Computed values

formula; case; functional; result
the second transition state in the aqueous oxidation of the Si-H bond of Si(OH)-H on an edge of a ten-atom cage cut from silicon and capped with H, as on a (100) face (a cluster model of silicon) by ClO⁻; "3 further explicit waters, etchant at 1 mol/L, multistep oxidation; at this point: H-O forms, Si-H breaks and O-Cl breaks"; B3LYP-D4/C-PCM; "Si-H distance (bond to the leaving group) 1.565 Å; magnitude of the imaginary frequency 399 cm-1"
transition state in the aqueous cleavage of the Si-H bond of Si(SiH3)3-H (a cluster model of silicon) by HF; "1 further explicit water, etchant at 1 mol/L, direct path with no adduct; at this point: Si-F forms, Si-H breaks and 2 H transfers"; B3LYP-D4/C-PCM; "Si-H distance (bond to the leaving group) 1.602 Å; magnitude of the imaginary frequency 83 cm-1; Si-F distance (forming bond) 1.736 Å; angle between the forming bond and the bond to the leaving group 83 degrees"
second transition state in the aqueous oxidation of the Si-H bond of SiH2(OH)-H by HO2⁻; "3 further explicit waters, etchant at 1 mol/L, multistep oxidation; at this point: H-O forms, Si-H breaks, O-O breaks and H transfer"; B3LYP-D4/C-PCM; "Si-H distance (bond to the leaving group) 1.625 Å; magnitude of the imaginary frequency 669 cm-1"
the second transition state in the aqueous cleavage of the Si-H bond of Si(SiH3)2F-H (a cluster model of silicon) by water (helped by H3PO4); "3 further explicit waters, etchant at 1 mol/L, associative path; at this point: H transfer"; B3LYP-D4/C-PCM; "Si-H distance (bond to the leaving group) 1.537 Å; magnitude of the imaginary frequency 527 cm-1"
gas-phase reaction SiH(CH3)3 + CH3SH → Si(CH3)3(SCH3) + H2; -; ωB97X-D3(BJ); "Si-H distance (reacting bond in the first reactant) 1.49 Å; Si-H Mayer bond order (reacting bond in the first reactant) 0.94; Hirshfeld charge on the Si in the first reactant 0.36 e; H-S distance (reacting bond in the second reactant) 1.34 Å; H-S Mayer bond order (reacting bond in the second reactant) 0.98"
transition structure for gas-phase silyl-group transfer between SiH3N(CH3)2 and Si2Cl6 to form CH3N(CH3)SiH2SiCl3 and SiHCl3; on the singlet surface; ωB97X-D3(BJ); "Si-H distance (breaking bond) 1.77 Å; Si-H Mayer bond order (breaking bond) 0.28; Si-Si distance (breaking bond) 2.77 Å; Si-Si Mayer bond order (breaking bond) 0.42; Si-Si distance (forming bond) 2.69 Å; Si-Si Mayer bond order (forming bond) 0.44"
first transition state in the aqueous cleavage of the Si-H bond of Si(SiH3)2(OH)-H (a cluster model of silicon) by NH2O⁻; "3 further explicit waters, etchant at 1 mol/L, associative path; at this point: Si-O forms and H transfer"; B3LYP-D4/C-PCM; "Si-H distance (bond to the leaving group) 1.521 Å; magnitude of the imaginary frequency 106 cm-1; Si-O distance (forming bond) 2.311 Å; angle between the forming bond and the bond to the leaving group 177 degrees"
first intermediate in the aqueous oxidation of the Si-H bond of SiH(SiH3)(OH)-H (a cluster model of silicon) by peracetic acid; "3 further explicit waters, etchant at 1 mol/L, multistep oxidation; at this point: adduct"; B3LYP-D4/C-PCM; Si-H distance (bond to the leaving group) 1.547 Å